C32H34N2O2S2 (P-1) (pressurized to 3 GPa) was studied in r2SCAN+rVV10 (remark: doubtful), where its hole mass (harmonic mean over directions) equals 8.117 m_e.
Within GFN1-xTB (tight binding), B4SbAs3 (P-43m) is found to have a calculated band gap of 1.09 eV.
Within HSE06 hybrid DFT, Mn2Au4Pd3 (C2/m) (remark: not the ground state) is found to have a magnetic moment of 1.04 μB/atom.
Al4B3P3As4 (R3m) was studied in HSE06 hybrid DFT, where its calculated band gap equals 1.22 eV.
C5H10N2O7P2 (P-1) (pressurized to 2 GPa) was studied in rVV10, where its calculated smallest direct gap equals 4.618 eV.
Ba3Sn5 (Cmcm) (+2% (001) biaxial strain) was studied in SG4, where its calculated band gap equals 0.00 eV.
Ti4Ru2NiAl9 (P4mm) was studied in HSE06 hybrid DFT, where its density of states within about 0.4 eV of the Fermi level equals 0.492 states/eV per atom, its shear modulus (Hill average) equals 66.91 GPa, its Young's modulus (Hill average) equals 173.5 GPa, its elastic constant C11 equals 215.1 GPa, its elastic constant C12 equals 106.5 GPa and its elastic constant C13 equals 108.9 GPa.
Within DFT (PBEsol), CaVS3 (Pnma) is found to have a magnetic moment of 0.18 μB/atom.